BiTlLiCs (space group R3m) by r2SCAN+SOC (remark: doubtful: it includes the strain energy of another functional's geometry) => enthalpy of formation -0.45 eV per atom
Zn2CdSSe2 (space group I-4m2), (100) surface plane, 10.0 Å film by r2SCAN+D4 => electron affinity (EA) 3.87 eV
Heusler ScCu2Ga (space group Fm-3m), (110) surface, 10.8 Å film by WC => workfunction 3.58 eV
SnIn2 (space group C2/m), (110) surface plane, 8.4 Å film by r2SCAN => surface energy 0.27 J m⁻²
MnCo4 (space group I4/m), (110) surface, 3.9 Å film by PET-OMat-S (machine-learned potential) => surface energy 2.70 J m⁻²
RhPdZnGa (space group P4mm), (110) surface, 6.4 Å film by HSE12 (remark: doubtful: it includes the strain energy of another functional's geometry) => surface energy 1.44 J m⁻²
Pd3SrP (space group C2/m) by HSE12s => D(E) averaged from about 0.4 eV below to about 0.4 eV above EF 0.345 states/eV per atom
LaInAl (space group P-6m2), (11-20) surface, 11.9 Å film by PBEsol => workfunction 3.88 eV